We ran DFT (r2SCAN) on Y5Zn2Sb (I4/mcm) and found that its number of 4d electrons per yttrium atom in filled states is 2.2, its band center ε_4d − EF of occupied Y states is -1.60 eV, its number of 3d electrons per zinc atom in filled states is 9.9, its band center ε_3d − EF of occupied Zn states is -7.20 eV, its number of 5s electrons per antimony atom in filled states is 1.5 and its band center ε_5s − EF of occupied Sb states is -9.94 eV.
We ran r2SCAN+U on Sm₂Cu(SO₄)₂(TeO₃)₂ (P1̄, triclinic) and found that its number of 5p electrons per tellurium atom in filled states is 1.9, its tellurium 5p band centre (filled states only, valence band top at zero) is -3.92 eV, its number of 3p electrons per sulfur atom in filled states is 1.2, its sulfur 3p band centre (filled states only, valence band top at zero) is -6.47 eV, its number of 2p electrons per oxygen atom in filled states is 4.9 and its oxygen 2p band centre (filled states only, valence band top at zero) is -2.82 eV.
When Mg₃Pt₂Ge₂ (Pbcm, orthorhombic) is calculated with DFT (r2SCAN), the number of 5d electrons per platinum atom in filled states is 9.2, the band center ε_5d − EF of occupied Pt states is -4.24 eV, the number of 4s electrons per germanium atom in filled states is 1.6, the band center ε_4s − EF of occupied Ge states is -9.37 eV, the number of 4p electrons per germanium atom in filled states is 3.6 and the band center ε_4p − EF of occupied Ge states is -3.81 eV.
We ran DFT (r2SCAN) on Pb₅Zr₂Ti₃O₁₅ (Pmm2, orthorhombic) and found that its number of 3d electrons per titanium atom in filled states is 2.0, its titanium 3d band centre (filled states only, valence band top at zero) is -3.46 eV, its number of 2p electrons per oxygen atom in filled states is 4.9 and its oxygen 2p band centre (filled states only, valence band top at zero) is -2.64 eV.
We ran r2SCAN+rVV10 on NbVSe₄ (P6̄m2, hexagonal) and found that its number of 4d electrons per niobium atom in filled states is 4.1, its number of 3d electrons per vanadium atom in filled states is 3.8, its band center ε_3d − EF of occupied V states is -2.27 eV, its number of 4p electrons per selenium atom in filled states is 4.3 and its band center ε_4p − EF of occupied Se states is -3.04 eV.
We ran DFT (r2SCAN) on Nb₄InC₂Se (P6̄m2, hexagonal) and found that its number of 2p electrons per carbon atom in filled states is 3.2, its band center ε_2p − EF of occupied C states is -4.80 eV, its number of 4p electrons per selenium atom in filled states is 4.4 and its band center ε_4p − EF of occupied Se states is -5.35 eV.
When Tl3Ce2YSe6 (C2/m) is calculated with r2SCAN+rVV10, the number of 6s electrons per thallium atom in filled states is 1.9, the thallium 6s band centre (filled states only, valence band top at zero) is -5.21 eV, the number of 6p electrons per thallium atom in filled states is 0.9, the number of 5d electrons per cerium atom in filled states is 1.7, the number of 4f electrons per cerium atom in filled states is 1.2 and the cerium 4f band centre (filled states only, valence band top at zero) is -0.25 eV.
We ran DFT (r2SCAN) on Ca2Ag3AuAl4 (P-4m2) and found that its number of 4d electrons per silver atom in filled states is 9.8, its band center ε_4d − EF of occupied Ag states is -5.67 eV, its number of 5d electrons per gold atom in filled states is 9.6, its band center ε_5d − EF of occupied Au states is -5.36 eV, its number of 3p electrons per aluminum atom in filled states is 2.6 and its band center ε_3p − EF of occupied Al states is -2.71 eV.
When Ba₃TiAs₄ (Pnma, orthorhombic) is calculated with r2SCAN+rVV10, the number of 4p electrons per arsenic atom in filled states is 4.3 and the arsenic 4p band centre (filled states only, valence band top at zero) is -1.60 eV.
We ran r2SCAN+rVV10 on C₁₂H₁₂O₂S (P1, triclinic) and found that its number of 3p electrons per sulfur atom in filled states is 4.0 and its sulfur 3p band centre (filled states only, valence band top at zero) is -2.10 eV.
When C₆H₆Cl₂CuN₄ (P1̄, triclinic) is calculated with r2SCAN+rVV10, the number of 3d electrons per copper atom in filled states is 9.3, the copper 3d band centre (filled states only, valence band top at zero) is -2.14 eV, the number of 2p electrons per carbon atom in filled states is 2.8, the carbon 2p band centre (filled states only, valence band top at zero) is -5.37 eV, the number of 2p electrons per nitrogen atom in filled states is 3.1 and the nitrogen 2p band centre (filled states only, valence band top at zero) is -5.69 eV.
We ran DFT (r2SCAN) on CsCu4S3 (P4/mmm) and found that its number of 5p electrons per cesium atom in filled states is 6.0, its band center ε_5p − EF of occupied Cs states is -9.13 eV, its number of 3d electrons per copper atom in filled states is 9.7, its band center ε_3d − EF of occupied Cu states is -2.36 eV, its number of 3p electrons per sulfur atom in filled states is 5.0 and its band center ε_3p − EF of occupied S states is -4.08 eV.